trigonal Al2Tl2SSe3 in P3m1, biaxial ε_∥ = -3%, (0001) plane by WC -> volume 21 A^3/atom
MgPtPdAu in Pmmm by DFT (LDA) -> heat of formation -0.5 eV atom⁻¹